compound; functional; remark; result
amorphous iron-cobalt-scandium-tantalum (68 at.% Fe, 19 at.% Co, 7 at.% Sc and 6 at.% Ta); r2SCAN; a learned potential made the glass; "density 8.174 g/cm3; CN_avg 12.6; average bond length 2.638 angstrom; per-atom formation energy 0.0620 eV/atom"
amorphous Y33Al28Zr26Ti13 oxide; r2SCAN+rVV10; a learned potential made the glass; "density 4.661 g/cm3; modulus of elasticity in tension 129 GPa; mean coordination of the cations 5.90; average bond length 2.109 angstrom; per-atom formation energy -3.58 eV/atom"
glassy Zr29.1La5.1O65.8; r2SCAN+rVV10; a learned potential made the glass; "density 5.554 g/cm3; modulus of elasticity in tension 123 GPa; mean coordination of the cations 6.55; average bond length 2.192 angstrom; per-atom formation energy -3.69 eV/atom"
glassy Al17.9Si13.1La6.4O62.6; r2SCAN+rVV10; a learned potential made the glass; "density 3.475 g/cm3; modulus of elasticity in tension 90.8 GPa; mean coordination of the cations 4.67; average bond length 1.917 angstrom; per-atom formation energy -3.23 eV/atom"